Calculated properties

- bulk GaN (P63mc) in which silicon occupies 2.78% of the nitrogen positions (impurity density 1.2×10²¹ cm⁻³), periodic dopants in charge state q = 0, undoped lattice parameters from r2SCAN, w/o SOC: TASK on r2SCAN geometries (remark: not checked against measurements; one dopant per cell can't show mixed charge states) free carriers per dopant in the host bands 0.00
- Ti-doped β-Ga2O3 (C2/m, 8.33% of Ga sites substituted, 3.2×10²¹ cm⁻³), neutral dopants periodically arranged on sites with 6-fold oxygen coordination, undoped lattice constants from r2SCAN, SOC omitted: HSE06 on r2SCAN geometries (remark: not checked against measurements; one dopant per cell can't show mixed charge states) free carriers per dopant in the host bands 0.00
- InAs (F-43m) with B on 3.12% of the In sites (5.6×10²⁰ cm⁻³), periodic array of neutral dopants, at the undoped r2SCAN+rVV10 lattice, no spin-orbit coupling: LAK on r2SCAN geometries (remark: not checked against measurements) free carriers per dopant in the host bands 0.00
- La-doped β-Ga2O3 (C2/m, 4.17% of Ga sites substituted, 1.6×10²¹ cm⁻³), r2SCAN cell dimensions of the dopant-free crystal, periodic neutral dopants on 6-coordinate sites with O ligands, local point group m, spin-orbit effects excluded: LAK on r2SCAN geometries (remark: not checked against measurements) free carriers per dopant in the host bands 0.00
- GaN (P63mc) with Si on 1.39% of the N sites (6.1×10²⁰ cm⁻³), periodic array of neutral dopants, at the undoped r2SCAN lattice, no spin-orbit coupling: LAK on r2SCAN geometries (remark: not checked against measurements; one dopant per cell can't show mixed charge states) free carriers per dopant in the host bands 0.00
- 3C-SiC (space group F-43m) doped with 1.8×10²¹ cm⁻³ In occupying 3.7% of the C sites, periodic dopants in charge state q = 0, undoped lattice parameters from r2SCAN, w/o SOC: HSE06 on r2SCAN geometries (remark: not checked against measurements; one dopant per cell can't show mixed charge states) free carriers per dopant in the host bands 0.00
- 3C-SiC (F-43m) with Sn on 1.56% of the Si sites (7.6×10²⁰ cm⁻³), periodic array of neutral dopants, at the undoped r2SCAN lattice, no spin-orbit coupling: TASK on r2SCAN geometries (remark: not checked against measurements) free carriers per dopant in the host bands 0.00
- ZnO (P63mc) with Mg on 2.78% of the Zn sites (1.2×10²¹ cm⁻³), periodic array of neutral dopants, at the undoped r2SCAN lattice, no spin-orbit coupling: HSE06 on r2SCAN geometries (remark: not checked against measurements) free carriers per dopant in the host bands 0.00, theoretical forbidden energy gap of the dopant-free host 2.514 eV, theoretical occupied–unoccupied gap of the doped cell on the sampled k-grid 2.575 eV
- Tl-doped InGaZnO4 (R3m, 6.25% of In sites, 7.7×10²⁰ cm⁻³), ordered uncharged dopants in a crystal with separate gallium and zinc layers, r2SCAN-optimized lattice of the undoped material, spin-orbit effects ignored: LAK on r2SCAN geometries (remark: not checked against measurements) free carriers per dopant in the host bands 0.00
- Sn-doped Ge (Fd-3m, 8.1×10²⁰ cm⁻³, 1.85 at.% substitutional Sn), periodic neutral impurities, r2SCAN lattice of the undoped host, spin-orbit coupling neglected, conduction band minimum taken at the L point: LAK on r2SCAN geometries (remark: not checked against measurements) free carriers per dopant in the host bands 0.00
- bulk ZnO (P63mc) in which sulfur occupies 6.25% of the oxygen positions (impurity density 2.6×10²¹ cm⁻³), periodic dopants in charge state q = 0, undoped lattice parameters from r2SCAN, w/o SOC: TASK on r2SCAN geometries (remark: not checked against measurements) free carriers per dopant in the host bands 0.00
- Ge (Fd-3m) substitutionally doped with 1.4×10²¹ cm⁻³ C (3.12 at.%), periodic neutral impurities, r2SCAN lattice of the undoped host, spin-orbit coupling neglected, conduction band minimum taken at the L point: HSE06 on r2SCAN geometries (remark: not checked against measurements) free carriers per dopant in the host bands 0.00
- 4H-SiC (space group P6₃mc) in which Ge replaces 2.08% of the C atoms (1.0×10²¹ cm⁻³), neutral impurity under periodic boundary conditions, cubic-like (k) site surrounded by 4 Si, site-symmetry group 3m, cell held at the undoped r2SCAN lattice, without spin-orbit coupling: DFT (r2SCAN) (remark: not checked against measurements; another form is close in energy, and other methods may prefer it) free carriers per dopant in the host bands 0.00
- 4H-SiC (space group P6₃mc) in which Sb replaces 6.25% of the C atoms (3.0×10²¹ cm⁻³), r2SCAN cell dimensions of the dopant-free crystal, periodic neutral dopants, h site 4-fold coordinated by Si, local point group 3m, spin-orbit effects excluded: HSE06 on r2SCAN geometries (remark: not checked against measurements; another form is close in energy, and other methods may prefer it; one dopant per cell can't show mixed charge states) free carriers per dopant in the host bands 0.00
- Bi-substituted 4H-SiC (P63mc, dopant concentration 7.6×10²⁰ cm⁻³, 1.56% of Si positions), neutral impurity under periodic boundary conditions, cubic-like (k) site surrounded by 4 C, site-symmetry group 3m, cell held at the undoped r2SCAN lattice, without spin-orbit coupling: LAK on r2SCAN geometries (remark: not checked against measurements; another form is close in energy, and other methods may prefer it; one dopant per cell can't show mixed charge states) free carriers per dopant in the host bands 0.00
- Pb-doped Ge (Fd-3m, 6.8×10²⁰ cm⁻³, 1.56 at.% substitutional Pb), periodic neutral impurities, r2SCAN lattice of the undoped host, spin-orbit coupling neglected, conduction band minimum taken at the L point: TASK on r2SCAN geometries (remark: not checked against measurements) free carriers per dopant in the host bands 0.00
- Al-doped β-Ga2O3 (C2/m, 4.17% of Ga sites substituted, 1.6×10²¹ cm⁻³), r2SCAN cell dimensions of the dopant-free crystal, periodic neutral dopants on 6-coordinate sites with O ligands, local point group m, spin-orbit effects excluded: HSE06 on r2SCAN geometries (remark: not checked against measurements; another form is close in energy, and other methods may prefer it) free carriers per dopant in the host bands 0.00, theoretical occupied–unoccupied gap of the doped cell on the sampled k-grid 4.169 eV
- tin-doped R3m InGaZnO4 with a dopant concentration of 3.1×10²¹ cm⁻³ (25% of the zinc sites), ordered uncharged dopants in a crystal with separate gallium and zinc layers, r2SCAN-optimized lattice of the undoped material, spin-orbit effects ignored: LAK on r2SCAN geometries (remark: not checked against measurements; one dopant per cell can't show mixed charge states) free carriers per dopant in the host bands 0.00
- β-Ga2O3 (C2/m) with Lu on 8.33% of the Ga sites (3.2×10²¹ cm⁻³), periodic array of neutral dopants, site beside 6 O, at the undoped r2SCAN lattice, no spin-orbit coupling: LAK on r2SCAN geometries (remark: not checked against measurements) free carriers per dopant in the host bands 0.00
- C-doped Ge (Fd-3m, 3.4×10²⁰ cm⁻³, 0.781 at.% substitutional C), periodic neutral impurities, r2SCAN lattice of the undoped host, spin-orbit coupling neglected, conduction band minimum taken at the L point: TASK on r2SCAN geometries (remark: not checked against measurements) free carriers per dopant in the host bands 0.00
- bulk ZnO (P63mc) in which cadmium occupies 2.78% of the zinc positions (impurity density 1.2×10²¹ cm⁻³), periodic dopants in charge state q = 0, undoped lattice parameters from r2SCAN, w/o SOC: TASK on r2SCAN geometries (remark: not checked against measurements) free carriers per dopant in the host bands 0.00
- Sb-doped InGaZnO4 (R3m, 6.25% of Ga sites, 7.7×10²⁰ cm⁻³), ordered uncharged dopants in a crystal with separate gallium and zinc layers, r2SCAN-optimized lattice of the undoped material, spin-orbit effects ignored: LAK on r2SCAN geometries (remark: not checked against measurements; one dopant per cell can't show mixed charge states) free carriers per dopant in the host bands 0.00
- bulk GaN (P63mc) in which silicon occupies 6.25% of the nitrogen positions (impurity density 2.7×10²¹ cm⁻³), periodic dopants in charge state q = 0, undoped lattice parameters from r2SCAN, w/o SOC: LAK on r2SCAN geometries (remark: not checked against measurements; one dopant per cell can't show mixed charge states) free carriers per dopant in the host bands 0.00
- 4H-SiC (space group P6₃mc) in which In replaces 2.08% of the C atoms (1.0×10²¹ cm⁻³), r2SCAN cell dimensions of the dopant-free crystal, periodic neutral dopants, h site 4-fold coordinated by Si, local point group 3m, spin-orbit effects excluded: HSE06 on r2SCAN geometries (remark: not checked against measurements; another form is close in energy, and other methods may prefer it; one dopant per cell can't show mixed charge states) free carriers per dopant in the host bands 0.00
- antimony-doped R3m InGaZnO4 with a dopant concentration of 1.4×10²¹ cm⁻³ (11.1% of the gallium sites), ordered uncharged dopants in a crystal with separate gallium and zinc layers, r2SCAN-optimized lattice of the undoped material, spin-orbit effects ignored: HSE06 on r2SCAN geometries (remark: not checked against measurements; one dopant per cell can't show mixed charge states) free carriers per dopant in the host bands 0.00
- 4H-SiC (P63mc) with Ge on 0.781% of the C sites (3.8×10²⁰ cm⁻³), periodic array of neutral dopants, site beside 4 Si (quasi-cubic), at the undoped r2SCAN lattice, site symmetry 3m, no spin-orbit coupling: LAK on r2SCAN geometries (remark: not checked against measurements; another form is close in energy, and other methods may prefer it) free carriers per dopant in the host bands 0.00
- Si (Fd-3m) substitutionally doped with 1.5×10²¹ cm⁻³ N (3.12 at.%), periodically repeated neutral impurity with 3m point symmetry, at the pure host's r2SCAN lattice constants, SOC not included: TASK on r2SCAN geometries (remark: not checked against measurements; another form is close in energy, and other methods may prefer it; one dopant per cell can't show mixed charge states) free carriers per dopant in the host bands 0.00
- InP (F-43m) with Bi on 3.12% of the P sites (6.1×10²⁰ cm⁻³), periodic array of neutral dopants, at the undoped r2SCAN+rVV10 lattice, no spin-orbit coupling: DFT (r2SCAN) (remark: not checked against measurements) free carriers per dopant in the host bands 0.00
- SiGe (space group F-43m) doped with 7.3×10²⁰ cm⁻³ N occupying 3.12% of the Si sublattice, ordered alloy, neutral dopants in a periodic supercell, undoped r2SCAN lattice parameters, without SOC: DFT (r2SCAN) (remark: not checked against measurements; one dopant per cell can't show mixed charge states) free carriers per dopant in the host bands 0.00
- SiGe (F-43m) with Sn on 3.7% of the Si sites (8.7×10²⁰ cm⁻³), ordered alloy, periodic array of neutral dopants, at the undoped r2SCAN lattice, no spin-orbit coupling: TASK on r2SCAN geometries (remark: not checked against measurements) free carriers per dopant in the host bands 0.00
- Ia-3 phase of In2O3 in which lanthanum substitutes for 6.25% of the indium atoms (1.9×10²¹ dopants per cm³), neutral dopants periodically arranged on sites of symmetry 2 with 6-fold oxygen coordination, undoped lattice constants from r2SCAN, SOC omitted: TASK on r2SCAN geometries (remark: not checked against measurements; another form is close in energy, and other methods may prefer it) free carriers per dopant in the host bands 0.00
- Sn-doped Ge (Fd-3m, 3.4×10²⁰ cm⁻³, 0.781 at.% substitutional Sn), periodic neutral impurities, r2SCAN lattice of the undoped host, spin-orbit coupling neglected, conduction band minimum taken at the L point: LAK on r2SCAN geometries (remark: not checked against measurements) free carriers per dopant in the host bands 0.00